Calculated properties

Au3AsS3 in P-43m
functional: r²SCAN's bands fitted to HSE06's (with spin-orbit coupling)
band-gap energy of the bands employed, from HSE06 with spin-orbit coupling (SOC): 1.77 eV

Mg3HgCd2Sb12 in C2, temperature: 600, bands: hse06, carriers: holes, doping: 19
functional: r²SCAN's bands fitted to HSE06's (with spin-orbit coupling)
band-gap energy of the bands employed, from HSE06 with spin-orbit coupling (SOC): 0.78 eV

GaIrSi in Aea2, temperature: 900, bands: hse06, carriers: electrons, doping: 19
functional: r²SCAN's bands fitted to HSE06's (with spin-orbit coupling)
band-gap energy of the bands employed, from HSE06 with spin-orbit coupling (SOC): 0.77 eV

Ag₂CdGeTe₄ in Pc
functional: r²SCAN's bands fitted to HSE06's (with spin-orbit coupling)
band-gap energy of the bands employed, from HSE06 with spin-orbit coupling (SOC): 0.67 eV

zinc-blende gallium phosphide in F-43m, temperature: 300, bands: hse06, carriers: holes, doping: 19
functional: r²SCAN's bands fitted to HSE06's (with spin-orbit coupling)
band-gap energy of the bands employed, from HSE06 with spin-orbit coupling (SOC): 2.23 eV

Si₂Te₃ (silicon telluride) in C2/m, temperature: 900, bands: hse06, carriers: electrons, doping: 19
functional: r²SCAN's bands fitted to HSE06's (with spin-orbit coupling)
band-gap energy of the bands employed, from HSE06 with spin-orbit coupling (SOC): 2.40 eV

Mg2HgTe3 in P31, temperature: 900, bands: hse06, carriers: holes, doping: 19
functional: r²SCAN's bands fitted to HSE06's (with spin-orbit coupling)
band-gap energy of the bands employed, from HSE06 with spin-orbit coupling (SOC): 1.70 eV

SbTe₂ in C2/m, temperature: 900, bands: hse06, carriers: electrons, doping: 19
functional: r²SCAN's bands fitted to HSE06's (with spin-orbit coupling)
band-gap energy of the bands employed, from HSE06 with spin-orbit coupling (SOC): 0.48 eV

Sb₂Zn in Pna2₁, temperature: 600, bands: hse06, carriers: electrons, doping: 19
functional: r²SCAN's bands fitted to HSE06's (with spin-orbit coupling)
band-gap energy of the bands employed, from HSE06 with spin-orbit coupling (SOC): 1.16 eV

ScGe2SbTe6 in R3, temperature: 600, bands: hse06, carriers: electrons, doping: 19
functional: r²SCAN's bands fitted to HSE06's (with spin-orbit coupling)
band-gap energy of the bands employed, from HSE06 with spin-orbit coupling (SOC): 1.31 eV

LaY3Rh3PtSbTe3 in R3m, temperature: 600, bands: hse06, carriers: holes, doping: 19
functional: r²SCAN's bands fitted to HSE06's (with spin-orbit coupling)
band-gap energy of the bands employed, from HSE06 with spin-orbit coupling (SOC): 0.66 eV

Ag₃Au₃Ge₄P₁₂Si₆ in R3m, temperature: 900, bands: hse06, carriers: holes, doping: 19
functional: r²SCAN's bands fitted to HSE06's (with spin-orbit coupling)
band-gap energy of the bands employed, from HSE06 with spin-orbit coupling (SOC): 0.75 eV

Sr4Bi2Te in I-42d, temperature: 600, bands: hse06, carriers: electrons, doping: 19
functional: r²SCAN's bands fitted to HSE06's (with spin-orbit coupling)
band-gap energy of the bands employed, from HSE06 with spin-orbit coupling (SOC): 0.97 eV

CoCsNi₂O₆ in P-31m, temperature: 600, bands: hse06, carriers: electrons, doping: 19
functional: r²SCAN's bands fitted to HSE06's (with spin-orbit coupling)
band-gap energy of the bands employed, from HSE06 with spin-orbit coupling (SOC): 2.98 eV

Ag₃P₆SiSn₄ in I-42m, temperature: 900, bands: hse06, carriers: electrons, doping: 19
functional: r²SCAN's bands fitted to HSE06's (with spin-orbit coupling)
band-gap energy of the bands employed, from HSE06 with spin-orbit coupling (SOC): 0.67 eV

BaBiISr in R3m, temperature: 900, bands: hse06, carriers: electrons, doping: 19
functional: r²SCAN's bands fitted to HSE06's (with spin-orbit coupling)
band-gap energy of the bands employed, from HSE06 with spin-orbit coupling (SOC): 0.94 eV

As₃CsSn₃ in Pnma, temperature: 900, bands: hse06, carriers: electrons, doping: 19
functional: r²SCAN's bands fitted to HSE06's (with spin-orbit coupling)
band-gap energy of the bands employed, from HSE06 with spin-orbit coupling (SOC): 1.34 eV

Sb₂Se₂Te in Pnma, temperature: 600, bands: hse06, carriers: electrons, doping: 19
functional: r²SCAN's bands fitted to HSE06's (with spin-orbit coupling)
band-gap energy of the bands employed, from HSE06 with spin-orbit coupling (SOC): 1.15 eV

NiAs-type MgPo in P63/mmc
functional: r²SCAN's bands fitted to HSE06's (with spin-orbit coupling)
band-gap energy of the bands employed, from HSE06 with spin-orbit coupling (SOC): 0.16 eV

KSbSn in P6₃mc, temperature: 600, bands: hse06, carriers: electrons, doping: 19
functional: r²SCAN's bands fitted to HSE06's (with spin-orbit coupling)
band-gap energy of the bands employed, from HSE06 with spin-orbit coupling (SOC): 0.57 eV

Ga₂GeMgN₄ in I-42m, temperature: 300, bands: hse06, carriers: holes, doping: 19
functional: r²SCAN's bands fitted to HSE06's (with spin-orbit coupling)
band-gap energy of the bands employed, from HSE06 with spin-orbit coupling (SOC): 3.43 eV

MgTe₂ (magnesium ditelluride) in Pnnm, temperature: 900, bands: hse06, carriers: electrons, doping: 19
functional: r²SCAN's bands fitted to HSE06's (with spin-orbit coupling)
band-gap energy of the bands employed, from HSE06 with spin-orbit coupling (SOC): 1.43 eV

Mo2Te3Se in P63/mmc, temperature: 900, bands: hse06, carriers: electrons, doping: 19
functional: r²SCAN's bands fitted to HSE06's (with spin-orbit coupling)
band-gap energy of the bands employed, from HSE06 with spin-orbit coupling (SOC): 1.16 eV

In₁₆O₁₇ in Amm2
functional: r²SCAN's bands fitted to HSE06's (with spin-orbit coupling)
band-gap energy of the bands employed, from HSE06 with spin-orbit coupling (SOC): 1.10 eV

Sc3InO6 in R3, temperature: 900, bands: hse06, carriers: electrons, doping: 19
functional: r²SCAN's bands fitted to HSE06's (with spin-orbit coupling)
band-gap energy of the bands employed, from HSE06 with spin-orbit coupling (SOC): 5.65 eV

CuGaHgTe₄Zn in I-4, temperature: 600, bands: hse06, carriers: holes, doping: 19
functional: r²SCAN's bands fitted to HSE06's (with spin-orbit coupling)
band-gap energy of the bands employed, from HSE06 with spin-orbit coupling (SOC): 0.93 eV

CoSbTh in F-43m, temperature: 900, bands: hse06, carriers: holes, doping: 19
functional: r²SCAN's bands fitted to HSE06's (with spin-orbit coupling)
band-gap energy of the bands employed, from HSE06 with spin-orbit coupling (SOC): 1.06 eV

In₂Se₃ (indium(III) selenide) in Cc, temperature: 600, bands: hse06, carriers: electrons, doping: 19
functional: r²SCAN's bands fitted to HSE06's (with spin-orbit coupling)
band-gap energy of the bands employed, from HSE06 with spin-orbit coupling (SOC): 1.36 eV

ordered Mg₀.₃₇₅Cd₀.₆₂₅Sb in P1, temperature: 900, bands: hse06, carriers: holes, doping: 19
functional: r²SCAN's bands fitted to HSE06's (with spin-orbit coupling)
band-gap energy of the bands employed, from HSE06 with spin-orbit coupling (SOC): 0.71 eV

ordered Sn₀.₅Ge₀.₅Se₂ in P4₁22, temperature: 900, bands: hse06, carriers: holes, doping: 19
functional: r²SCAN's bands fitted to HSE06's (with spin-orbit coupling)
band-gap energy of the bands employed, from HSE06 with spin-orbit coupling (SOC): 0.53 eV

CdTe₂ in Pa-3, temperature: 600, bands: hse06, carriers: holes, doping: 19
functional: r²SCAN's bands fitted to HSE06's (with spin-orbit coupling)
band-gap energy of the bands employed, from HSE06 with spin-orbit coupling (SOC): 0.98 eV

AsAuTe in C2/c, temperature: 600, bands: hse06, carriers: holes, doping: 19
functional: r²SCAN's bands fitted to HSE06's (with spin-orbit coupling)
band-gap energy of the bands employed, from HSE06 with spin-orbit coupling (SOC): 0.59 eV